Relaxed structures from a DFT study of Ga on Mg's site next to Sc on Mg's site in MgO (Fm-3m)

They can include metastable forms and reference structures, such as a clean host or a free molecule. Learned potentials proposed many of the starting structures, and made any amorphous part.

A periodic cell (GaMg173O175Sc, charge -1, net moment 1 μB), relaxed in r2SCAN:
350
Lattice="-14.7133 -6.3057 0 0 -6.3057 14.7133 2.1019 10.5095 12.6114" pbc="T T T"
Mg -0.013 -0.007 0.001
Mg -12.609 -6.291 2.103
O -12.66 -4.196 2.141
Mg -10.492 -4.173 2.099
Mg -8.402 -2.101 2.127
O -6.294 -2.089 2.108
Mg -4.203 -2.102 2.104
Mg -2.104 -0.001 2.105
O -0.012 0 2.108
O -8.349 -4.142 2.321
O -12.621 -6.305 4.218
Mg -10.502 -6.295 4.222
Mg -12.615 -4.199 4.208
O -10.524 -4.188 4.235
O -6.272 -4.199 4.245
Mg -10.509 -2.097 4.214
O -8.406 -2.067 4.246
Mg -6.306 -2.102 4.213
O -4.197 -2.098 4.208
Mg -2.1 -2.101 4.204
O -6.301 0.003 4.208
Mg -4.203 -0.001 4.206
O -2.103 0 4.207
Mg 0 0.002 4.207
Mg -2.105 2.102 4.21
O -0.014 2.105 4.218
Mg -8.401 -4.194 4.273
Mg -12.614 -6.303 6.306
O -10.511 -6.302 6.313
Mg -8.404 -6.308 6.311
O -12.619 -4.199 6.314
Mg -10.518 -4.196 6.314
O -8.406 -4.197 6.326
Mg -6.293 -4.202 6.315
O -4.192 -4.203 6.315
Mg -12.614 -2.097 6.308
O -10.514 -2.093 6.318
Mg -8.408 -2.088 6.317
O -6.3 -2.099 6.314
Mg -4.2 -2.101 6.307
O -2.099 -2.102 6.306
Mg 0.001 -2.1 6.304
Mg -10.511 0.006 6.31
O -8.409 0.009 6.314
Mg -6.304 0 6.307
O -4.199 -0.001 6.306
Mg -2.101 0 6.306
O -0.003 0 6.308
O -6.303 2.097 6.3
Mg -4.202 2.1 6.307
O -2.102 2.101 6.307
Mg -0.002 2.104 6.308
O 0 4.208 6.308
Mg -12.613 -8.405 8.405
O -12.614 -6.302 8.405
Mg -10.512 -6.302 8.405
O -8.406 -6.295 8.4
Mg -6.302 -6.304 8.406
Mg -12.615 -4.2 8.408
O -10.513 -4.198 8.41
Mg -8.408 -4.2 8.408
O -6.301 -4.203 8.409
Mg -4.199 -4.204 8.407
O -2.101 -4.204 8.405
O -12.614 -2.097 8.41
Mg -10.512 -2.096 8.411
O -8.409 -2.1 8.41
Mg -6.303 -2.104 8.405
O -4.199 -2.105 8.405
Mg -2.1 -2.102 8.405
O -0.001 -2.1 8.403
Mg -12.61 0.005 8.409
O -10.512 0.004 8.411
Mg -8.407 0.005 8.409
O -6.302 -0.012 8.397
Mg -4.201 -0.002 8.405
O -2.099 -0.003 8.405
Mg 0 0.001 8.406
O -8.409 2.097 8.397
Mg -6.303 2.1 8.406
O -4.195 2.096 8.401
Mg -2.102 2.102 8.408
O 0 2.103 8.407
Mg -4.201 4.206 8.399
O -2.094 4.203 8.401
Mg 0 4.206 8.407
O 0.003 6.309 8.405
O -8.406 4.206 10.422
O -12.618 -8.399 10.5
Mg -10.509 -8.404 10.499
Mg -12.613 -6.305 10.507
O -10.514 -6.296 10.502
Mg -8.408 -6.301 10.5
O -6.3 -6.3 10.504
O -12.614 -4.199 10.507
Mg -10.513 -4.202 10.508
O -8.408 -4.201 10.506
Mg -6.304 -4.205 10.506
O -4.202 -4.205 10.506
Mg -2.103 -4.205 10.503
O -0.012 -4.203 10.495
Mg -12.613 -2.098 10.509
O -10.512 -2.101 10.51
Mg -8.409 -2.103 10.508
O -6.304 -2.111 10.505
Mg -4.201 -2.107 10.505
O -2.102 -2.106 10.503
Mg -0.001 -2.101 10.505
O -12.611 0.003 10.51
Mg -10.508 0.006 10.512
O -8.409 -0.011 10.507
Mg -6.303 -0.017 10.491
O -4.197 -0.019 10.502
Mg -2.099 -0.003 10.506
O -0.001 0.001 10.504
Mg -12.607 2.106 10.511
O -10.507 2.106 10.509
Mg -8.394 2.107 10.511
O -6.299 2.054 10.472
Mg -4.205 2.091 10.512
O -2.094 2.097 10.502
Mg -0.001 2.103 10.507
Mg -6.276 4.224 10.514
O -4.185 4.202 10.495
Mg -2.101 4.204 10.506
O 0.002 4.206 10.508
O -2.093 6.308 10.5
Mg 0.001 6.308 10.507
O -12.658 -10.503 12.573
Mg -12.622 -8.41 12.613
O -10.513 -8.388 12.596
Mg -8.402 -8.408 12.586
O -12.618 -6.297 12.604
Mg -10.513 -6.304 12.607
O -8.407 -6.296 12.602
Mg -6.306 -6.306 12.609
O -4.201 -6.303 12.609
Mg -2.103 -6.307 12.609
Mg -12.615 -4.203 12.609
O -10.513 -4.201 12.61
Mg -8.41 -4.205 12.608
O -6.305 -4.204 12.61
Mg -4.203 -4.207 12.609
O -2.108 -4.205 12.606
Mg -0.015 -4.203 12.592
O -12.614 -2.101 12.611
Mg -10.513 -2.102 12.611
O -8.411 -2.109 12.611
Mg -6.304 -2.113 12.611
O -4.199 -2.114 12.61
Mg -2.099 -2.107 12.608
O -0.013 -2.1 12.603
Mg -12.609 0.005 12.612
O -10.514 -0.004 12.612
Mg -8.416 -0.013 12.612
O -6.298 -0.049 12.612
Mg -4.179 -0.027 12.611
O -2.087 -0.019 12.609
Mg -0.001 -0.002 12.608
Mg -6.279 1.962 12.612
O -4.14 2.024 12.611
O -12.616 2.099 12.612
Mg -10.489 2.124 12.612
O -8.402 2.058 12.613
Mg -2.093 2.086 12.61
O 0.001 2.102 12.609
O -6.145 3.843 12.612
O -10.553 4.211 12.613
Mg -4.186 4.162 12.611
O -2.092 4.195 12.611
Mg -0.001 4.203 12.611
Sc -8.227 4.386 12.612
Ga -6.341 6.273 12.612
O -4.141 6.312 12.611
Mg -2.089 6.304 12.611
O 0.002 6.305 12.611
O -2.094 8.414 12.611
Mg 0 8.408 12.612
Mg -12.751 -10.481 14.714
O -10.87 -10.347 14.714
Mg -10.554 -8.388 14.713
Mg -6.305 -8.406 14.713
O -12.69 -8.341 14.714
O -8.403 -8.343 14.713
Mg -12.63 -6.293 14.714
O -10.522 -6.293 14.713
Mg -8.411 -6.292 14.713
O -6.3 -6.297 14.713
Mg -4.204 -6.307 14.714
O -2.107 -6.306 14.714
O -12.617 -4.198 14.713
Mg -10.515 -4.203 14.713
O -8.41 -4.202 14.714
Mg -6.305 -4.206 14.715
O -4.204 -4.205 14.715
Mg -2.111 -4.203 14.715
O -0.047 -4.196 14.714
Mg -12.613 -2.1 14.713
O -10.513 -2.103 14.714
Mg -8.41 -2.106 14.716
O -6.306 -2.112 14.719
Mg -4.203 -2.107 14.718
O -2.11 -2.1 14.716
Mg -0.026 -2.077 14.714
O -12.611 0.001 14.714
Mg -10.508 0.004 14.712
O -8.409 -0.014 14.719
Mg -6.305 -0.018 14.733
O -4.2 -0.017 14.722
Mg -2.106 0.004 14.716
O -0.02 0.02 14.715
Mg -12.607 2.106 14.713
O -10.508 2.104 14.716
Mg -8.395 2.106 14.714
Mg -4.207 2.093 14.711
O -2.099 2.102 14.72
Mg -0.006 2.106 14.715
Mg -6.278 4.224 14.71
O -4.187 4.203 14.728
Mg -2.103 4.205 14.717
O 0.001 4.206 14.714
Mg -4.206 6.313 14.738
O -2.093 6.308 14.722
Mg 0.001 6.307 14.716
O 0.001 8.408 14.715
O -6.3 2.054 14.753
O -8.408 4.206 14.802
Mg -12.623 -8.407 16.813
O -10.513 -8.387 16.83
O -12.618 -6.295 16.822
Mg -10.512 -6.303 16.819
O -8.408 -6.296 16.824
Mg -6.306 -6.306 16.818
O -4.201 -6.303 16.818
Mg -12.613 -4.202 16.817
O -10.512 -4.2 16.816
Mg -8.409 -4.205 16.82
O -6.305 -4.205 16.818
Mg -4.204 -4.206 16.819
O -2.11 -4.204 16.822
Mg -0.017 -4.201 16.835
O -12.612 -2.1 16.815
Mg -10.511 -2.101 16.815
O -8.41 -2.106 16.818
Mg -6.306 -2.108 16.822
O -4.204 -2.107 16.82
Mg -2.106 -2.1 16.82
O -0.018 -2.094 16.824
Mg -12.61 0.002 16.814
O -10.512 -0.001 16.815
Mg -8.408 0 16.817
O -6.305 -0.015 16.829
Mg -4.203 -0.001 16.819
O -2.103 0.001 16.82
Mg -0.003 0.005 16.818
O -12.612 2.102 16.816
Mg -10.505 2.109 16.814
O -8.41 2.094 16.829
Mg -6.304 2.101 16.819
O -4.196 2.098 16.823
Mg -2.102 2.104 16.816
O 0.001 2.106 16.819
O -6.294 4.193 16.846
Mg -4.201 4.207 16.823
O -2.094 4.203 16.822
Mg 0 4.205 16.817
Mg -2.097 6.307 16.823
O 0.004 6.307 16.818
O -12.618 -8.397 18.925
Mg -12.612 -6.303 18.918
O -10.514 -6.296 18.924
Mg -8.408 -6.301 18.926
O -12.612 -4.199 18.919
Mg -10.511 -4.202 18.919
O -8.408 -4.202 18.92
Mg -6.305 -4.207 18.919
O -4.203 -4.206 18.919
Mg -12.611 -2.101 18.917
O -10.512 -2.101 18.915
Mg -8.409 -2.103 18.918
O -6.305 -2.107 18.917
Mg -4.202 -2.104 18.918
O -2.103 -2.101 18.92
Mg -0.002 -2.099 18.92
O -12.612 0.001 18.915
Mg -10.512 0.002 18.915
O -8.411 -0.003 18.916
Mg -6.305 -0.002 18.916
O -4.199 -0.001 18.916
Mg -2.098 0.002 18.916
O 0 0.005 18.919
O -10.513 2.103 18.917
Mg -8.409 2.103 18.915
O -6.304 2.099 18.92
Mg -4.2 2.103 18.915
O -2.097 2.104 18.918
Mg 0.001 2.104 18.918
O -4.196 4.204 18.926
Mg -2.098 4.205 18.918
O 0.003 4.205 18.918
Mg 0.003 6.307 18.918
O -12.613 -6.3 21.022
Mg -12.61 -4.201 21.02
O -10.512 -4.201 21.018
Mg -8.407 -4.203 21.022
O -12.614 -2.101 21.015
Mg -10.512 -2.1 21.018
O -8.408 -2.101 21.01
Mg -6.301 -2.11 21.012
O -4.197 -2.105 21.009
Mg -2.099 -2.101 21.018
Mg -12.612 0.001 21.016
O -10.517 0.002 21.009
Mg -8.415 0.004 21.01
O -6.303 0.001 20.997
Mg -4.191 0.001 21.007
O -2.09 0.002 21.009
Mg 0.002 0.003 21.018
O -8.411 2.108 21.008
Mg -6.304 2.113 21.007
O -4.197 2.107 21.009
Mg -2.098 2.104 21.017
O 0.003 2.105 21.018
O -2.097 4.205 21.018
Mg 0.002 4.204 21.018
O -12.612 -4.202 23.121
Mg -10.504 -4.196 23.124
Mg -12.61 -2.101 23.118
O -10.518 -2.102 23.107
Mg -8.399 -2.092 23.104
O -6.293 -2.115 23.09
Mg -10.512 0.003 23.116
O -8.421 0.014 23.088
Mg -6.299 0.007 23.05
O -4.169 0.004 23.078
Mg -2.097 0.002 23.113
O -6.303 2.137 23.078
Mg -4.203 2.102 23.11
O -2.096 2.107 23.116
Mg 0.002 2.104 23.12
Mg -2.1 4.203 23.119
O 0 4.204 23.117
O -6.247 0.06 25.001
O -12.623 -2.102 25.218
Mg -10.506 -2.088 25.223
Mg -8.389 0.03 25.226
Mg -4.205 0.007 25.198
O -4.191 2.115 25.216
Mg -2.101 2.102 25.221
O 0.001 2.103 25.221
